{"compound": "MnCr2V3(PO4)6", "space_group": "P1", "method": "r2SCAN+U", "EFG Vzz (Mn) [×10²¹ V/m²]": 4.68, "asymmetry parameter η of the Mn EFG tensor": 0.06, "Mn quadrupolar coupling magnitude [MHz]": 37.3, "highest-frequency Mn NQR line [MHz]": 11.2}
{"compound": "TiRhPtZn", "space_group": "I-4m2", "method": "r2SCAN meta-GGA", "EFG Vzz (Ti) [×10²¹ V/m²]": -0.85, "asymmetry parameter η of the Ti EFG tensor": 0.00, "Ti quadrupolar coupling magnitude [MHz]": 5.09, "highest-frequency Ti NQR line [MHz]": 1.09, "EFG Vzz (Rh) [×10²¹ V/m²]": 3.71, "asymmetry parameter η of the Rh EFG tensor": 0.00}
{"compound": "C18H12BrN5O", "space_group": "P-1", "method": "r2SCAN+rVV10", "EFG Vzz (O) [×10²¹ V/m²]": -17.6, "asymmetry parameter η of the O EFG tensor": 0.26, "O quadrupolar coupling magnitude [MHz]": 10.9, "highest-frequency O NQR line [MHz]": 3.23, "EFG Vzz (Br) [×10²¹ V/m²]": 73.0, "asymmetry parameter η of the Br EFG tensor": 0.14}
{"compound": "Sr3Co2Ge7", "space_group": "Cmmm", "method": "r2SCAN meta-GGA", "EFG Vzz (Co) [×10²¹ V/m²]": 3.31, "asymmetry parameter η of the Co EFG tensor": 0.07, "Co quadrupolar coupling magnitude [MHz]": 33.6, "highest-frequency Co NQR line [MHz]": 7.20}
{"compound": "C24H34Cl2N4NiO4P2S4", "space_group": "P-1", "method": "r2SCAN+rVV10", "EFG Vzz (Cl) [×10²¹ V/m²]": 34.6, "asymmetry parameter η of the Cl EFG tensor": 0.12, "Cl quadrupolar coupling magnitude [MHz]": 68.4, "highest-frequency Cl NQR line [MHz]": 34.3}
{"compound": "SrPdSn2Si", "space_group": "I4mm", "method": "r2SCAN meta-GGA", "EFG Vzz (Sr) [×10²¹ V/m²]": 2.78, "asymmetry parameter η of the Sr EFG tensor": 0.00, "Sr quadrupolar coupling magnitude [MHz]": 20.5, "highest-frequency Sr NQR line [MHz]": 3.42, "EFG Vzz (Pd) [×10²¹ V/m²]": -4.00, "asymmetry parameter η of the Pd EFG tensor": 0.00}
{"compound": "MoP4O12", "space_group": "C2/c", "method": "r2SCAN+U", "EFG Vzz (Mo) [×10²¹ V/m²]": -13.4, "asymmetry parameter η of the Mo EFG tensor": 0.86, "Mo quadrupolar coupling magnitude [MHz]": 7.12, "highest-frequency Mo NQR line [MHz]": 1.93}
{"compound": "CsNaPtBi2", "space_group": "Cmcm", "method": "r2SCAN+rVV10", "EFG Vzz (Cs) [×10²¹ V/m²]": 2.55, "asymmetry parameter η of the Cs EFG tensor": 0.33, "Cs quadrupolar coupling magnitude [MHz]": 0.211, "highest-frequency Cs NQR line [MHz]": 0.045, "EFG Vzz (Na) [×10²¹ V/m²]": 1.10, "asymmetry parameter η of the Na EFG tensor": 0.30}